DFT results

formula, system, functional, remark, result
Si32C16O48H32 model of organosilicate glass (SiCOH) in which one bridge in four is CH2, "reaction Si-C + H2O → Si-OH + H-C of one molecule with one Si-C bond, single site chosen for a low-energy transition state: bond length 1.84 Å, Si under attack with 2 O and 2 C neighbors, departing C with 2 H and 2 Si neighbors and angles to the bond of 105°, 113° and 122°", transition-state theory on r²SCAN+rVV10, not checked against measurements; the glass is a bond-switching model; no tunnelling or back reaction, "log10 of the pre-exponential factor in s⁻¹ at 25 °C, including the zero-point contribution 13.7; log₁₀ k (k in s⁻¹, from the reactant complex, 400 °C) -2.8; log10 of the reaction rate per bond in s⁻¹ at 400 °C, in equilibrium with the gas at 1 bar -7.3; log10 of the pre-exponential factor in s⁻¹ at 400 °C, including the zero-point contribution 12.5; log₁₀ k (k in s⁻¹, from the reactant complex, 900 °C) 3.3; log10 of the reaction rate per bond in s⁻¹ at 900 °C, in equilibrium with the gas at 1 bar -2.1"
Si40C44H60 model of a-SiC:H at 42 at% H, "reaction Si-CH3 + HF → Si-F + CH4 of one molecule with one Si-CH3 bond, at one 1.89 Å bond picked for a low product, with the attacked Si bonded to 4 C, and the leaving C to 3 H and 1 Si at angles of 104°, 109° and 122° to the bond", transition-state theory on r²SCAN+rVV10, not checked against measurements; the glass is a bond-switching model; no tunnelling or back reaction, "log10 of the pre-exponential factor in s⁻¹ at 900 °C, including the zero-point contribution 12.3"
non-crystalline SiO2, "reaction Si-O + H2S → Si-SH + H-O of one molecule with one Si-O bond, attack at the Si of one SiO4 unit, 1.62 Å bond taken as typical, leaving O shared by 2 Si with a bridging angle of 128°", transition-state theory on r²SCAN+rVV10, not checked against measurements; a learned potential made the glass; no tunnelling or back reaction, "log10 of the pre-exponential factor in s⁻¹ at 900 °C, including the zero-point contribution 13.0"
amorphous SiN:H containing 20 at.% hydrogen (modeled as Si44N62H26), "reaction Si-H + H2O → Si-OH + H2 of one molecule with one Si-H bond, single representative site, d(Si–H) = 1.47 Å, attacked Si coordination: 1 H + 3 N, leaving H coordination: 1 Si", transition-state theory on r²SCAN+rVV10, not checked against measurements; the glass is a bond-switching model; no tunnelling or back reaction, "log10 of the pre-exponential factor in s⁻¹ at 900 °C, including the zero-point contribution 13.1"
porous organosilicate glass (SiCOH) with a CH3:Si ratio of 2:3 (Si27C18O45H54 model), "reaction Si-CH3 + HCl → Si-Cl + CH4 of one molecule with one Si-CH3 bond, single typical site: bond length 1.83 Å, Si under attack with 3 O and 1 C neighbors, departing C with 3 H and 1 Si neighbors and angles to the bond of 110°, 110° and 112°", transition-state theory on r²SCAN+rVV10, not checked against measurements; the glass is a bond-switching model; no tunnelling or back reaction, "log10 of the pre-exponential factor in s⁻¹ at 900 °C, including the zero-point contribution 12.2"
a-SiCN:H with 39 at.% H (modeled as Si36N22C28H54), "reaction Si-C + NH3 → Si-NH2 + H-C of one molecule with one Si-C bond, single typical site: bond length 1.85 Å, Si under attack with 1 N and 3 C neighbors, departing C with 1 H and 3 Si neighbors and angles to the bond of 104°, 111° and 116°", transition-state theory on r²SCAN+rVV10, not checked against measurements; the glass is a bond-switching model; no tunnelling or back reaction, "log10 of the pre-exponential factor in s⁻¹ at 900 °C, including the zero-point contribution 9.7"
"BPSG (Si28B6P4O75 model, Si:B:P = 14:3:2)", "reaction P-O + NH3 → P-NH2 + H-O of one molecule with one P-O bond, at one 1.58 Å bond picked for a low transition state and for a low product, with the attacked P bonded to 4 O, and the leaving O to 1 P and 1 Si at an angle of 122° to the bond", transition-state theory on r²SCAN+rVV10, "not checked against measurements; the glass is a bond-switching model; other bonds change too; includes the molecule's move from another atom, where it may react more easily; no tunnelling or back reaction", "log10 of the pre-exponential factor in s⁻¹ at 25 °C, including the zero-point contribution 14.1; log₁₀ k (k in s⁻¹, from the reactant complex, 400 °C) -1.1; log10 of the pre-exponential factor in s⁻¹ at 400 °C, including the zero-point contribution 13.5; log₁₀ k (k in s⁻¹, from the reactant complex, 900 °C) 4.9; log10 of the pre-exponential factor in s⁻¹ at 900 °C, including the zero-point contribution 13.3"
fluorosilicate glass (SiOF) with 7% F (modelled as Si36F8O68), "reaction Si-O + NH3 → Si-NH2 + H-O of one molecule with one Si-O bond, at one 1.62 Å bond picked as typical, with the attacked Si bonded to 4 O, and the leaving O to 2 Si at an angle of 150° to the bond", transition-state theory on r²SCAN+rVV10, not checked against measurements; the glass is a bond-switching model; no tunnelling or back reaction, "log10 of the pre-exponential factor in s⁻¹ at 900 °C, including the zero-point contribution 10.8"